DFT results

[PBEsol] RuPt (R-3m, no. 166): heat of formation = 0.09 eV/atom
[PET-OMat-S (machine-learned potential)] Pt3Au2 (R-3m, no. 166): heat of formation = 0.01 eV/atom